DFT results

IrCoCuAl3 (No. 99), neutral Co_Al (next to 6 Al, 4 Co and 4 Ir), 24-atom cell | DFT-r2SCAN (remark: doubtful) | total magnetization of the cell: 5.461 μ_B
Al2In4SbAs4P (P1) | SevenNet-0 (machine-learned potential) | bulk modulus B0: 49 GPa
Mn2CoNiP2 (No. 11), (010)-oriented surface, 3.4 Å film | PET-OMat-S (machine-learned potential) | surface energy σ: 1.9 J/m2
CdInAlO4 (No. 160), (11-20)-oriented surface, 5.0 Å film | DFT-PBE | average nearest-neighbor distance: 1.956 Å | vertical distance between the film's topmost and bottommost nuclei: 3.938 Å | shortest interatomic distance: 1.776 Å
SnGe4STe4 (Cm), neutral Sn-on-Ge antisite (site 4 of 4), 30-atom cell, from the pure elements | r2SCAN+rVV10 | defect formation enthalpy ΔHf: -0.3 eV
Mg3Pt2Al (No. 227) | DFT-PBE | N(E) within ~0.4 eV of EF: 0.373 states/eV per atom
ordered In0.5Al0.5Sb (No. 160), (11-20)-oriented surface, 9.1 Å film | DFT (LDA) (remark: doubtful: it includes the strain energy of another functional's geometry) | surface energy σ: 0.6 J/m2
ordered In0.25Ga0.25Al0.5As0.5Sb0.5 (No. 42) | PBE+D3(BJ) | V/N: 27 Å³/atom